Computed values

At the r²SCAN+rVV10 level, trigonal Mg2AgRb3Cl8 in P-3m1 shows a principal EFG component Vzz at the Ag site of -2.52 ×10²¹ V/m², a quadrupole asymmetry parameter for silver of 0.00, a principal EFG component Vzz at the Mg site of -1.30 ×10²¹ V/m², a quadrupole asymmetry parameter for magnesium of 0.00, an unsigned quadrupole coupling constant (QCC) of Mg of 6.24 MHz and a highest pure quadrupole resonance frequency of magnesium of 1.87 MHz.